According to r²SCAN, Al2Ga3Y2 (space group Cmcm, orthorhombic) has a product of resistivity and electron mean free path along the least favourable axis of 40.1 ×10⁻¹⁶ Ω m².